Calculated properties

compound & symmetry & system & functional & remark & result \\
\hline
cubic ScPdZnSn & F-43m & - & DFT-PBEsol & - & formation energy per atom -0.60 eV/atom \\
monoclinic MgGeN2O8 & C2/m & - & HSE06+BSE & - & E_b^exc of the direct-exciton ground state 0.817 eV; E_X (lowest bright state) 3.498 eV; index of refraction n at a wavelength of 589 nm accounting for electron-hole attraction 2.005 \\
orthorhombic GaAl4PAs4 & Imm2 & at 6 GPa & PBE0 & - & theoretical smallest valence-to-conduction band gap at the same k-point 2.775 eV \\
rhombohedral BaCrF6 & R-3m & +0.5% biaxial strain in the (0001) plane & r2SCAN+rVV10 & doubtful: the run may have ended in a false, metastable or unconverged electronic or spin state & N(E) within ~0.2 eV of E_F 0.632 states/eV per atom; degree of spin polarisation around E_F 100 % \\
orthorhombic WMo2Pt & Ama2 & on the lattice of TiMo2Pt & DFT-HSE06 & - & theoretical band gap 0.00 eV \\
orthorhombic BaLi2AlS4 & I222 & - & DFT-PBEsol & - & N(E) within ~0.2 eV of E_F 0.971 states/eV per atom; Hill shear modulus 12.12 GPa; aggregate Young's modulus Y (VRH) 33.18 GPa; Poisson's ratio (Voigt–Reuss–Hill average) 0.369; polycrystalline longitudinal elastic wave velocity v_l 4.449 km/s; polycrystalline transverse sound velocity 2.028 km/s \\
rhombohedral Mg4ZnO5 & R-3m & - & DFT-HSE06 & - & theoretical band gap 5.28 eV \\
tetragonal La2Zn2AsSbO2 & P4mm & +0.8% biaxial strain in the (001) plane & DFT-HSE06 & - & theoretical band gap 0.85 eV \\
orthorhombic Sc6Ni2PdZn3 & Cmmm & - & DFT-r2SCAN & - & density 5.480 g/cm³; average nearest-neighbour interatomic distance 2.781 Å; lattice parameter along the a axis 4.606 Å; unit cell dimension b 13.82 Å; unit-cell edge length c 6.566 Å; avg. distance from Ni to its 8 NNs 2.772 Å \\
cubic TaNbW2 & Fm-3m & - & DFT (LDA) & - & N(E) within ~0.2 eV of E_F 0.582 states/eV per atom; average Fermi velocity 8.074 10⁵ m/s \\
tetragonal In4Co & I4/mmm & - & DFT-r2SCAN & - & lowest optical phonon frequency at Γ (imaginary shown as negative) 27.16 cm^-1 \\
orthorhombic GeSSe & Cmmm & - & rVV10 & - & highest zone-center phonon frequency of the computed cell 393.2 cm^-1 \\